First-principles data

α-cristobalite SiO2(101) with 4.9 single silanols per nm², reaction Cr(CO)6 → Cr(CO)5* + CO (neutral ligand's displacement), 1.63 nm² cell
functional: rev-vdW-DF2//r2SCAN+rVV10
remark: not checked against measurements
E_ads of the unreacted molecule (negative = bound): -0.41 eV
reaction energy from separated reactants to separated products: 0.79 eV
ΔE_rxn from the separated reactants to the separated products, at the most favourable site found: 0.75 eV
reaction energy to the adsorbed product state, referenced to the separated reactants, before desorption: 0.65 eV
desorption energy E_des (gaseous product): 0.14 eV